Calculated properties

| crystal | system | method | remark | ¹⁷O quadrupole coupling C_Q (eQV_zz/h) [MHz] | electric-field-gradient (EFG) asymmetry η |
|---|---|---|---|---|---|
| a-InGaZnO₄ at a low density of 5.24 g/cm³ | O atom (bonded to 2 In and 2 Zn; 3.35 Å from the defect) at an O vacancy holding one H (charge -1; as H on metal; the missing O was bonded to 1 In, 1 Ga and 1 Zn; nearest metals Ga at 1.7 Å, Zn at 1.9 Å, Zn at 2.9 Å, In at 3.2 Å and In at 3.6 Å) | DFT-r2SCAN | such values missed their lab check; a learned potential made the glass; it may ionize in a larger cell; metals trap two of the electrons, and in HSE06 such forms are almost never as stable as charge +1 | -3.15 | 0.89 |